Computed values

* hexagonal La2O3, Al dopant on a La site neighboring a Ge dopant on a La site, charge -3, at a 4-fold site of O, C1 symmetry: RPBE at r2SCAN's lattice mean distance from Al to 4 O neighbours (for the defect's Al) 1.800 Å